| formula | space group | theory | result |
|---|---|---|---|
| FrRa2Nb3O10 (francium radium niobium oxide) | P4/mmm | DFT (r2SCAN) | 4d orbital population per Nb atom (occupied states) 2.6; occupied Nb 4d band centre relative to the VBM -3.46 eV; 2p orbital population per O atom (occupied states) 5.0; occupied O 2p band centre relative to the VBM -2.13 eV |
| intermetallic Ba4Pt | P2/m | r2SCAN+rVV10 | 5p orbital population per Ba atom (occupied states) 6.0; EF-referenced center of mass of the occupied Ba 5p partial DOS -14.47 eV; 5d orbital population per Pt atom (occupied states) 9.5; EF-referenced center of mass of the occupied Pt 5d partial DOS -3.18 eV |